Computed values

| crystal | space group | functional | result |
|---|---|---|---|
| Bi1 Cu1 Na2 | Cmcm | PBEsol | density 5.267 g/cm³; mean distance to the nearest neighbour 2.888 Å; lattice constant a 9.455 Å; lattice constant b 7.682 Å; lattice constant c 5.530 Å; mean distance from the Cu site to its 4 nearest neighbours 2.672 Å |
| ZrTiSe3S3 | Pm | r2SCAN+D3(BJ) | density 4.635 g/cm³; mean distance to the nearest neighbour 2.386 Å; lattice constant a 5.209 Å; lattice constant b 3.590 Å; lattice constant c 9.138 Å; β of the conventional cell 98.18 ° |